Simulation summary

Calculations on a short-circuited capacitor of monoclinic P21/c HfO2 (001) between Ta-terminated TaN(111) electrodes (8 cation planes thick, clamped to the polar phase's lattice, twofold axis a along the polar phase's long axis, rock-salt TaN strained to fit the film, abrupt single-domain model) with r2SCAN+rVV10 (remark: not checked against measurements; an electrode reconstructed in the reference capacitor) yield a total energy referenced to the corresponding polar-phase capacitor of 3 meV per formula unit and an interfacial and field component of the energy relative to the capacitor with a polar film of 0.42 J m⁻².
Calculations on a surface Zn atom (bonded to 5 O, and to Cl of the adsorbate; 0.9 Å below the adsorbate-free surface's top heavy atom) beside intact adsorbed AlCl3 on hydroxylated wurtzite ZnO(0001) (5.6 bridging OH/nm²) (coverage 0.92 × 10¹⁴ cm⁻²) with PBEsol ΔSCF on r2SCAN+rVV10 geometries (remark: its lab check passed, but had no case like this; the slab has an unscreened polarization field; partly dissociated, with a bond stretched by over 18%; the slab's own field lowers the top's lines by roughly 0.2 eV against the substrate's; its calibration, in a metal, may not carry over; at best metastable, as a reacted form is lower; a bond of the surface opens) yield an EB(Zn 2p3/2) (adsorbate-free surface E_vac = 0, calibrated to one experimental line) of 1024.06 eV.
With PBEsol on HSE06 geometries, we obtain for an Au substitutional on Ga (Au_{Ga}) in zinc blende GaP (q = -1, S = 1/2, approximate Cs symmetry) a total gold spin population of 0.19 electrons, a total gallium spin population of 0.13 electrons and a total phosphorus spin population of 0.69 electrons.
Calculations on the reaction Ir(hfac)(CO)2* → Ir(CF3C(O)CC(CF3)O)(CO)2* + H* on Ir(111) precovered with 5.6 CO per nm² (1.61 nm² cell, hfac: hexafluoroacetylacetonate) with RPBE//rev-vdW-DF2 (remark: it binds differently on the clean surface) yield a transition-state energy relative to that on the clean surface, both referenced to the gas phase of 2.15 eV.
Calculations on a Be substitutional on Hf (Be_{Hf}) in m-HfO2 (charge -1, spin 1/2, about C1 symmetry, nucleus: O with 3 Hf at 2.09 to 2.18 Å and 1 O at 2.19 Å, 2.19 Å from the atom with the most spin) with PBEsol on HSE06 geometries (remark: this charge is never the stable one) yield an isotropic ¹⁷O hyperfine constant A_iso of -38.6 MHz, an anisotropic ¹⁷O hyperfine coupling constant b (A∥ = a + 2b) of -47.6 MHz, an oxygen-17 quadrupole coupling constant (QCC) of -5.11 MHz and a local spin population from Voronoi analysis of 0.309 electrons.
Calculations on the band of the bend of SiH bonded to Ge and two Si (2 modes per cell) at the reacting site after the step Br* + H* → HBr(g) (at two bonded surface atoms (Ge-Br and Ge-H)) on otherwise H-terminated Si(110) (in-plane cell area of 1.3 nm²) with DFT-PBEsol (remark: not checked against measurements; the product may have lower forms; rough, from few k-points) yield an in-plane infrared intensity Ix + Iy per cell of 450 km/mol.
Calculations on Ti-alloyed polar Pca2₁ ZrO2 with Ti on 12.5% of cation sites (uniform cation-plane-crossing switching path through Pbcm (oxygen crosses), (001) film, ε_biax = 0%, one quasirandom Zr28Ti4O64 cell) with r2SCAN+rVV10 yield a mean distance moved by the anions relative to the cations of 0.732 angstrom and an effective charge of an anion over its travel of -2.03 e.
With PBEsol on HSE06 geometries, we obtain for a Na substitutional on Al (Na_{Al}) in α-Al2O3 (R-3c) (charge 0, spin 1, about C1 symmetry, nucleus: Al with 6 O at 1.83 to 2.00 Å, 1.86 Å from the atom with the most spin, mean of 2 alike) (remark: the isotropic part lacks core polarization) an isotropic ²⁷Al HFCC of -6.90 MHz and a ²⁷Al dipolar hyperfine coupling b (A∥ = a_iso + 2b) of 0.37 MHz.
Calculations on the reaction Ge-Se + CH3OH → Ge-OCH3 + H-Se of one molecule with one Ge-Se bond in GeSe in the amorphous state (for the bond with the lowest-energy transition state found) with PBE0-D3(BJ) on r2SCAN+rVV10 geometries (remark: barely checked against measurements; a learned potential made the glass; probably about 0.2 eV too low, to judge by coupled cluster on molecules; a higher saddle may lie on the way) yield a ΔE‡ relative to the molecule's lowest minimum beside the bond of 1.32 eV.
With rev-vdW-DF2, we obtain for outward migration of atomic nitrogen at the scandium-terminated (010) surface of ScSi (axis convention c < a < b, Γ_N = 10.3 nm⁻² (6 atoms per cell), only the most weakly bound adatom moves, most stable site 2.15–4.3 Å deep → most stable site 0–2.15 Å deep) (remark: not checked against measurements; a host atom moved far off its site) an overall energy barrier without zero-point correction of 1.23 eV, a zero-point energy correction to the barrier of -0.02 eV and an attempt frequency ν0 (T = 300 °C) of 4.8e+12 s⁻¹.
With HSE06 on r2SCAN geometries, we obtain for a Ga atom (neighbours O at 1.86, 1.88 and 1.92 Å; H at 1.57 Å; nearest metal Zn at 2.85 Å; 1.57 Å from the defect) at an O vacancy holding two H (charge 0; as two H on metals; the missing O was bonded to 2 Ga and 2 Zn; nearest metals Zn at 1.9 Å, Ga at 2.0 Å, Ga at 2.1 Å, Zn at 2.4 Å and Zn at 3.4 Å) in amorphous In-Ga-Zn-O (In:Ga:Zn = 1:3:2) (remark: such values missed their lab check; a learned potential made the glass) a C_Q(⁷¹Ga) of 23.2 MHz and an EFG asymmetry parameter η of 0.84.
With LAK on r2SCAN geometries, we obtain for an O atom (bonded to 1 Ga and 3 Zn; 2.61 Å from the defect) at an O vacancy (charge 0; the missing O was bonded to 1 Ga and 3 Zn; nearest metals Zn at 1.5 Å, Zn at 1.6 Å, Zn at 1.9 Å, Ga at 1.9 Å and Zn at 3.7 Å) in amorphous gallium-zinc oxide (1:1 Ga:Zn) (remark: such values missed their lab check; a learned potential made the glass; the sign means little, as η is near 1) a ¹⁷O quadrupolar coupling constant C_Q of -2.29 MHz.
With ωB97M-V//ωB97X-D3(BJ), we obtain for the gas-phase protolysis MoH2(EtCp)2 + HCl → MoH(EtCp)2Cl + H2 an Eckart tunneling correction factor for the highest transition state at 100 °C of 1.3, an Eckart tunneling correction factor for the highest transition state at 200 °C of 1.2, an Eckart tunneling correction factor for the highest transition state at 300 °C of 1.1 and an Eckart tunneling correction factor for the highest transition state at 400 °C of 1.1.
Calculations on the gas-phase dissociation LaCl2(NEt2) → LaCl(NEt2) + Cl with B2GP-PLYP-D3(BJ)//ωB97X-D3(BJ) (remark: not checked against measurements) yield an energy required to break the bond at T = 0 K of 5.33 eV.
With RPBE-D3//r2SCAN+rVV10, we obtain for EtSH adsorbed on GaN(10-10), with one F on each top Ga and one H on each top N (non-dissociative adsorption, θ = 1.01 nm⁻²) (remark: not checked against measurements) an adsorption energy (negative if bound) of -0.67 eV.
With DFT-HSE06, we obtain for Nb on Ga's site in β-Ga2O3 (C2/m) (on the Ga site with 6 O neighbours at a mean 2.00 Å, net spin 0 μB at charge +2 and 1 μB at charge +1) (remark: such energies were too low in their lab check) a photon energy of vertical emission on electron capture at charge +2, if radiative of 0.06 eV and a Franck-Condon photoionization energy for electron release from charge +1 of 2.21 eV.
Calculations on an O atom (bonded to 2 In and 2 Zn; 3.17 Å from the defect) at an O vacancy with one H 2.6 Å away (charge -1; as H on metal; the missing O was bonded to 2 In and 1 Zn; the metals nearest to the vacant site are Zn at 1.7 Å, In at 1.7 Å, In at 1.9 Å, In at 3.2 Å and Zn at 3.7 Å) in amorphous indium-zinc oxide (1:2 In:Zn) with DFT-r2SCAN (remark: not checked against measurements; a learned potential made the glass; metals trap two of the electrons, and in HSE06 such forms are almost never as stable as charge +1; without the cell's charged background, about 0.2 eV higher per unit of positive charge; with the core hole its sign may differ) yield an initial-state chemical shift of the O 1s binding energy from its mean in the defect-free film of 0.41 eV and a ΔEB(O 1s, initial state) with respect to the same site in the defect-free cell of 0.13 eV.
With harmonic transition-state theory on rev-vdW-DF2, we obtain for the reaction Hf(MeCp)N* + H* → HfN* + MeCpH* on Hf/N-terminated HfN(100) (MeCpH: 1-methylcyclopentadiene) (remark: this method missed its lab check on barriers; close to its periodic image, so may depend on the cell's size; the path's real top is probably higher; only an estimate, as no saddle converged) a log₁₀(k1/s⁻¹), forward step, per site with θ = 1 for each adsorbed reactant, T = 200 °C of -7.2, a log₁₀(k1/s⁻¹), forward step, per site with θ = 1 for each adsorbed reactant, T = 300 °C of -3.8, a log₁₀(k1/s⁻¹), forward step, per site with θ = 1 for each adsorbed reactant, T = 400 °C of -1.4 and a common logarithm of the rate constant of the back reaction in s⁻¹ per site, at 300 °C and unit coverages of 8.5.
With DFT-HSE06, we obtain for a Sn substitutional on La (Sn_{La}) in A-La2O3 (M_tot = 0 μ_B at q = +1, M_tot = 1 μ_B at q = 0, metastable state at q = +1) (remark: one charge is never the lowest (negative U); such barriers missed their lab check, and real ones can be far lower) a classical electron-capture energy barrier from the crossing of the configuration-coordinate curves, initial charge +1 of 0.16 eV and a nonradiative electron capture barrier in the Marcus approximation, charge state +1 before capture of 0.19 eV.
With ωB97M-V/C-PCM//B3LYP-D4, we obtain for the aqueous oxidation of the Si-C bond of Si(OSiH3)(OH)2-CH3 (a cluster model of a low-k organosilicate) by peracetic acid (3 further explicit waters, etchant at 1 mol/L, multistep oxidation) (remark: this method missed its lab check; the change with temperature is unreliable; B3LYP-D4 and ωB97M-V disagree, so the saddle may be misplaced; probably too high, as this functional overestimates saddles with a long O-O bond) a log10 of the per-bond transition state theory rate in s⁻¹ at 80 °C in 1 M etchant of -13.7.
With optB88-vdW//rev-vdW-DF2, we obtain for Si(CH3)3* dissociation into Si(CH3)2* and CH3* on Co(0001) (remark: not checked against measurements) a ΔrE for separately adsorbed species of -0.03 eV.
Calculations on a Nb substitutional on Zr (Nb_{Zr}) in monoclinic ZrO2 (P2_1/c) (charge 0, spin 1/2, about C1 symmetry, nucleus: O with 1 Nb at 2.05 Å and 2 Zr at 2.05 to 2.17 Å, 2.05 Å from the atom with the most spin) with DFT-HSE06 yield a ¹⁷O HFC principal value Aii (lowest in magnitude) of -4.54 MHz, a ¹⁷O HFC principal value Aii (second largest in magnitude) of 5.65 MHz, a largest-magnitude principal value of the ¹⁷O hyperfine tensor of 6.38 MHz and a core contribution to the ¹⁷O Fermi contact term of 0.98 MHz.
Calculations on a Ru substitutional on Ga (Ru_{Ga}) in GaAl3P4 (P-43m) (ordered alloy, elemental reference states for all atomic chemical potentials) with DFT-HSE06 (remark: a hybrid suits this metal reservoir poorly; not checked against measurements) yield an energy of defect formation with the Fermi level at the gap centre of 2.08 eV, a most stable charge state with the Fermi level at midgap of 0.00 e, a defect formation energy at the valence band maximum (q = +1) of 1.07 eV, a defect formation energy at the valence band maximum (q = 0) of 2.08 eV, a defect formation energy at the valence band maximum (q = -1) of 3.79 eV and a defect formation energy at the valence band maximum (q = -2) of 5.96 eV.
With LAK on r2SCAN geometries, we obtain for an O atom (bonded to 2 In and 1 Ga; 2.25 Å from the defect) at an O vacancy holding one H (charge -1; as H on metal; the missing O was bonded to 3 In and 1 Ga; nearest metals In at 1.9 Å, In at 2.0 Å, Ga at 2.1 Å, In at 2.7 Å and Ga at 3.7 Å) in amorphous indium-gallium oxide (3:1 In:Ga) (remark: such values missed their lab check; a learned potential made the glass; it may ionize in a larger cell; metals trap two of the electrons, and in HSE06 such forms are almost never as stable as charge +1) a ¹⁷O quadrupolar coupling constant C_Q of 5.73 MHz.